Computed values

With TASK, we obtain for Ga substituting for Co in Co<sub>2</sub>CdF<sub>6</sub> (P-31m) (1 out of 6) a net spin magnetisation per cell of 14 μ_B and a largest atomic spin magnetic moment of 2.687 μ_B.
With HSE06+D3(BJ), we obtain for a sheet of ZrTiS2Se2 (P2/m) (2 layers) a calculated band-gap energy of 0.53 eV.
With r²SCAN+SOC, we obtain for Al substituting for Ga (4-fold site) in YRh2Ga2 (Cmme) (1 in 12) a density of states N(E) averaged over approximately E<sub>F</sub> ± 0.4 eV of 0.476 states/eV per atom.
With r2SCAN, we obtain for Pd substituting for Au in Au<sub>2</sub>Nb (P6/mmm) (1 out of 18) a substitutional energy of -0.61 eV.